We ran r²SCAN+rVV10 on the reaction SnCl2* + F* + SiCl4(g) → SnCl3* + SiFCl3(g) at a top Sn atom (originally bonded to 6 F) on SnF$_{4}$ surface with (001) orientation (1.65 nm² surface cell) (remark: not checked against measurements; a state may be metastable) and found that its reaction energy of the ligand's uptake is -0.09 eV.

We ran HSE06 (relaxed in HSE06) on interstitial hydrogen in low-density amorphous InGaZnO$_{4}$ (5.24 g/cm³) (168-atom cell, configuration 5) (remark: a learned potential made the glass; the activation energy is too high, to judge by measurements) and found that its E$_{m}$ (long-range, from the deepest site), q = +1 is 1.28 eV.

When the tetragonal P42/nmc phase of Hf$_{0.5}$Zr$_{0.5}$O$_{2}$ with Gd (6.25% of cation sites) and Sc (6.25% of cation sites), charge-balanced by vacancies on 3.12% of the O sublattice (fully relaxed Hf$_{14}$Zr$_{14}$Gd$_{2}$Sc$_{2}$O$_{62}$ supercell, one special quasi-random structure) is calculated with r²SCAN+rVV10 (remark: not checked against measurements; the tetragonal cell is distorted, and is tetragonal only on average), the bulk modulus (Voigt–Reuss–Hill average) is 199 GPa and the G$_{VRH}$ is 78 GPa.

We ran r²SCAN with a full core hole on an O atom (neighbours Ga at 1.86 Å (which has 4 O), Ga at 1.89 Å (5 O), Ga at 2.09 Å (5 O)) in amorphous Ga2O3 (defect-free, quenched sample 3, 1 eV broadening, energy scale calibrated to ZnO's measured peak) (remark: not checked against measurements; a learned potential made the glass) and found that its O K-edge absorption cross section at the 1st of 2 peaks is 1.40 Mb and its σ$_{abs}$ at O K-edge peak 2 of 2 is 0.93 Mb.

We ran r2SCAN on a Zn atom (bonded to 4 O; 3.95 Å from the defect) at an O vacancy (charge 0; the missing O was bonded to 4 Zn; nearest metals Zn at 1.5 Å, Zn at 1.7 Å, Zn at 2.0 Å, Zn at 2.1 Å and Zn at 2.8 Å) in gallium zinc oxide (amorphous, 1 Ga per 5 Zn) (remark: not checked against measurements; a learned potential made the glass; with the core hole its sign may differ) and found that its Zn 1s XPS binding energy shift (initial-state approximation) referenced to the mean of all Zn sites in the defect-free film is 0.06 eV and its initial-state ΔBE(Zn 1s) vs. the same atom without the defect is 0.06 eV.

We ran r²SCAN on r²SCAN+rVV10 geometries on the reaction Si-O + H2O → Si-OH + H-O of one molecule with one Si-O bond in Na$_{2}$Si$_{2}$O$_{5}$ in non-crystalline form (at a representative 1.58 Å Si–O bond, attacked Si coordinated by 4 O, leaving O by 1 Si and 3 Na at 92°, 108° and 132° to the bond) (remark: barely checked against measurements; a learned potential made the glass; other bonds change too; probably about 0.2 eV too low, to judge by coupled cluster on molecules; the search is unsure in glasses with a metal; includes the molecule's move from another atom, where it may react more easily; the attacked bond doesn't fully break) and found that its E$_{a}$ (from the molecule's lowest state next to the bond) is 0.87 eV.

We ran HSE06-D3//r²SCAN+rVV10 on SiPh(OMe)3 adsorbed on Si(100)-(2×1), with one H on each dimer atom (molecularly adsorbed at 0.42 per nm²) (remark: not checked against measurements) and found that its adsorbate binding energy E$_{b}$ (more negative = stronger binding) is -0.68 eV.

When gaseous AsO2H (name: hydridodioxoarsenic) is calculated with ωB97M-V//ωB97X-D3(BJ), the O 2p AO contribution to the excess-electron MO (optimized anion) is 50 %, the As 4p AO contribution to the excess-electron MO (optimized anion) is 24 %, the As 4s AO contribution to the excess-electron MO (optimized anion) is 12 %, the H 1s AO contribution to the excess-electron MO (optimized anion) is 9 %, the proportion of the additional electron's orbital in the relaxed negative ion not described by the free atoms' occupied shells is 5 % and the √⟨r²⟩ of the excess-electron orbital at the anion's equilibrium structure is 1.7 angstrom.

When SiICH$_{2}$CHCH$_{2}$ adsorbed on the Co/Si termination of CoSi(100) is calculated with RPBE//rev-vdW-DF2 (remark: the same calculation in rev-vdW-DF2 missed its lab check), the formation energy w.r.t. CH$_{4}$(g) + SiH$_{4}$(g) + HI(g) + H$_{2}$(g) is 1.44 eV.

When $\mathrm{B_{i}}$ diffusion in face-centered cubic Ir (path: the lowest for long-range travel) is calculated with RPBE (remark: the same calculation in PBEsol missed its lab check), the activation volume for migration (positive when the barrier increases with pressure) is 3.3 Å3, the dE_m/dε for in-plane biaxial strain, (111) plane (ε > 0 in tension, min. over orientations) is -297 meV/%, the maximum ∂E$_{m}$/∂ε$_{biax}$ over orientations, (111) plane, tensile strain positive is -37 meV/% and the strain sensitivity of the diffusion (migration) barrier, ∂E$_{m}$/∂ε, uniaxial stress along [100], tension positive is -30 meV/%.

We ran PBEsol on r²SCAN geometries on Mn dissolved in WN [Pm-3m] (element-rich limits at μ$_{i}$ = μ$_{i}$(pure element) or where a vacancy formation energy reaches zero, other compounds neglected) (remark: not checked against measurements; this route is in doubt) and found that its Q$_{int}$ (equilibrium, W-rich, from the most stable site) is 5.65 eV and its Q$_{int}$ (equilibrium, N-rich, from the most stable site) is 5.73 eV.

When the reactant complex of the gas-phase reaction Ru(tmm)(CO)2 + Si(OH)3(Si(OH)3) → Ru(Si(OH)3)2(tmm)(CO)2 (singlet; second reactant: a molecular model of an oxygen vacancy, which is an Si-Si bond; surface modeled: silica; tmm: trimethylenemethane) is calculated with r²SCAN-D4//ωB97X-D3(BJ) (remark: not checked against measurements), the H − H(separated reactants) at 298 K is -93.4 kJ/mol.

We ran ωB97X-D3(BJ) on the gas-phase protolysis CuCl + CH3CH(CH3)OH → Cu(CH3CH(CH3)O) + HCl and found that its Cu–Cl bond distance (reacting bond, first reactant) is 2.08 angstrom, its Mayer bond order of the first reactant's reacting copper–chlorine bond is 0.94, its Cu Hirshfeld charge (first reactant) is 0.42 e, its bond distance d(H–O) (reactant 2, reacting bond) is 0.96 angstrom and its second-reactant Mayer bond order for the H–O bond that undergoes reaction is 0.98.

We ran HSE06 on substitutional Fe on the Ti site ($\mathrm{Fe_{Ti}}$) in anatase TiO$_{2}$ (charge +1, spin 3/2, about D2d symmetry, nucleus: Ti with 6 O at 1.88 to 2.01 Å, 3.04 Å from the atom with the most spin, mean of 4 alike) (remark: a lower, rearranged state exists) and found that its site spin magnetisation (Voronoi-cell integration) is 0.004 electrons, its local s-channel spin population (PAW-sphere projection) is 0.001 electrons, its l = 1 component of the spin population in the atom's PAW sphere is 0.001 electrons and its d contribution to the site's PAW-sphere spin magnetisation is 0.003 electrons.

When a Ga atom (neighbours O at 1.83, 1.87, 1.99 and 2.12 Å; H at 1.65 Å; nearest metal Zn at 2.72 Å; 1.65 Å from the defect) at interstitial H (charge -1; as H on metal; nearest metals Ga at 1.7 Å, In at 2.1 Å, In at 2.4 Å, Zn at 2.8 Å and In at 3.0 Å) in a-In–Ga–Zn–O with cation ratio In:Ga:Zn = 1:2:1 is calculated with HSE06 on r²SCAN geometries (remark: such values missed their lab check; a learned potential made the glass; usually not the lowest form at this charge; includes a lasting rearrangement of the glass), the ⁷¹Ga quadrupolar coupling constant C_Q is -27.7 MHz and the asymmetry parameter η of the electric field gradient tensor is 0.38.

We ran ωB97M-V//ωB97X-D3(BJ) on the gas-phase dissociative electron attachment e⁻ + MoCl4(OEt) → MoCl3(OEt)⁻ + Cl (remark: not checked against measurements; far from the other functionals) and found that its 0 K thermochemical threshold energy is -0.22 eV.